According to r2SCAN meta-GGA, a Ta-for-Fe substitution in tetrataenite (FeNi) (1 of 16 replaced) has a substitution energy of 0.09 eV. At the HSE06+D3(BJ) level, Zr₂Hf₃S₆Te₄ (Cm, No. 8) shows a theoretical E_gap of 0.00 eV. At the r2SCAN meta-GGA level, TaNi7 (P-6m2) shows a unit cell dimension a of 5.045 Å and a c-axis length of 4.078 Å. At the BEEF-vdW level, AgKCl₃ (C2/c, No. 15) (remark: doubtful: it relaxed to a cell whose proportions differ from the given one's by over 8%) shows a compression modulus of 14 GPa. At the r2SCAN meta-GGA level, a neutral Pt-on-Sc antisite in ScPt5P (P4/mmm) (28-atom cell) shows an average nearest-neighbor outward relaxation at the defect site of -0.003 Å and a greatest distance moved by any host atom of 0.024 Å. According to optPBE-vdW, Ga₄Co₅Cr (P4/mmm, No. 123) (remark: doubtful: it includes the strain energy of another functional's geometry) has an E_form of -0.15 eV per atom. According to GGA-PBEsol, a Pd-for-Sn substitution in NiAs-type CuSn (1 of 16 replaced) has a substitution energy of 0.62 eV. According to r2SCAN meta-GGA, Zr₂Hf₄S₃ (P1̄, No. 2) has an average volume per atom of 19.6 Å3/atom. At the HSE06 hybrid DFT level, the Al₄Co₂Rh (112̄0) surface (R3̄m, No. 166) (10.2 Å thin film) shows a density of states N(E) averaged over approximately EF ± 0.2 eV of 0.477 states/eV per atom. At the MS1 level, the Sn₂SrSe₃ (010) surface (Pmc2₁, No. 26) (11.0 Å thin film) shows an E_vac − E_CBM of 3.63 eV. At the N12-SX level, a neutral Al vacancy (site 3 of 6) in Al₆InScN₈ (P3m1, No. 156) (48-atom host supercell) shows a theoretical widest gap in the density of states around EF of 0.771 eV, a theoretical energy separation between the highest filled and lowest empty states of 0.467 eV, a total spin moment ms of the cell of 3 μ_B and a max. atomic spin moment ms of 0.528 μ_B. According to PET-MAD-S 1.6 (machine-learned potential), a neutral Ga vacancy in GaRhY (Pnma, No. 62) (24-atom supercell, referenced to the pure elements) has a defect formation energy of 2.34 eV.